Computed values

Task: estimate the r2SCAN meta-GGA result for CuAgAu₂ (I4/mmm).
Answer: calculated band gap 0.00 eV

Task: estimate the HSE06 hybrid DFT result for C₃H₈CaNO₇P (P2₁).
Answer: calculated band gap 6.74 eV

Task: estimate the HSE06 hybrid DFT result for TmHI₂ (R3m) (remark: 4f levels left out).
Answer: calculated band gap 3.69 eV

Task: estimate the r²SCAN+rVV10 result for WTe₃SeBr (P1̄).
Answer: calculated band gap 1.04 eV

Q: What does HSE06 hybrid DFT give for Zr₅S₈ (R3̄m)?
A: The calculated band gap is 0.00 eV.

Task: estimate the HSE06 hybrid DFT result for KSc(SO₄)₂ (P3̄m1).
Answer: calculated band gap 6.12 eV

Q: What does HSE06 hybrid DFT give for La₂CuNpS₅ (Cmc2₁)?
A: The calculated band gap is 0.00 eV.

Q: What does HSE06 hybrid DFT give for Nb₃V(PO₄)₆ (P1)?
A: The calculated band gap is 2.70 eV.

Task: estimate the HSE06 hybrid DFT result for Cs₂KInI₄ (P2/m).
Answer: calculated band gap 3.51 eV

Q: What does HSE06 hybrid DFT give for Cs3AgMg2Br8 (P-3m1)?
A: The calculated band gap is 4.43 eV.

Task: estimate the r2SCAN meta-GGA result for CsIr₂As₂ (I4/mmm).
Answer: calculated band gap 0.00 eV

Task: estimate the HSE06 hybrid DFT result for SrAu₂SiSe₄ (I222).
Answer: calculated band gap 1.34 eV

Q: What does r²SCAN+U give for Cu₃MgNi₄O₁₂ (Im3̄)?
A: The calculated band gap is 0.00 eV.

Q: What does HSE06 hybrid DFT give for FrCeTe₂ (R3̄m)?
A: The calculated band gap is 2.22 eV.

Task: estimate the HSE06 hybrid DFT result for C₁₆H₁₂CdCl₂N₄O₂ (C2/c).
Answer: calculated band gap 4.06 eV

Task: estimate the HSE06 hybrid DFT result for K4AgBr5 (I4).
Answer: calculated band gap 4.19 eV